Formula; Case; Functional; Remark; Stable charge state q for E_F = E_V (Si) [e]; q(E_F = E_C), Si [e]
(001) silicon with a SiO2 overlayer; Si dangling bond (backed by three Si, a centre of the Pb family) near the interface, 1.0 Å from interface 1 on the Si side; TASK; "one site in one model; shallow levels aren't counted"; 0.00; -1
O vacancy complexed with added fluorine near the interface of an Al2O3 film with its Si(001) substrate; 0.2 Å into the amorphous Al2O3 from interface 1, the upper (001) face of Si against Al2O3; hybrid DFT (HSE06); "one site in one model; shallow levels aren't counted"; 1; -1
vacant N site near the junction of Si3N4 with the (001) surface of Si; 3-coordinated site (all Si) in amorphous Si3N4, 2.1 Å away from interface 1; HISS; "one site in one model; shallow levels aren't counted"; 1; 0.00
O vacancy complexed with added hydrogen near the interface of a HfO2 film with its Si(001) substrate; 0.3 Å into the amorphous HfO2 from interface 1, the upper (001) face of Si against HfO2; DFT (r2SCAN); "one site in one model; shallow levels aren't counted; the passivant doesn't stay bonded at the defect; includes a wider rearrangement of the stack; its depth differs with its charge"; 3; 1
vacant N site near the junction of Si2N2O with the (001) surface of Si; 3-coordinated site (all Si) in amorphous Si2N2O, 3.2 Å away from interface 2; HISS; "one site in one model; shallow levels aren't counted"; 1; -1
vacant N site near the junction of Si4O5N2 with the (001) surface of Si; 3-coordinated site (all Si) in amorphous Si4O5N2, 1.0 Å away from interface 2; hybrid DFT (HSE06); "one site in one model; shallow levels aren't counted; the defect moves or rebonds away from this site"; 1; 0.00
O vacancy near the interface of a HfO2 and SiO2 bilayer on Si(001), HfO2 outermost; 2.6 Å into the amorphous SiO2 from interface 3, the second interface of SiO2 with HfO2, at a site bonded to 1 Hf + 1 Si; TASK; "one site in one model; shallow levels aren't counted"; 2; 0.00
interstitial H near the interfaces of Hf0.5Zr0.5O2 over SiO2 on Si(001); 2.0 Å into the amorphous Hf0.5Zr0.5O2 from interface 3, the second interface of SiO2 with Hf0.5Zr0.5O2, bonded to 1 O at charge +1, bonded to 1 Hf + 1 Zr at charge -1; HISS; "one site in one model; shallow levels aren't counted; its depth differs with its charge"; 1; -1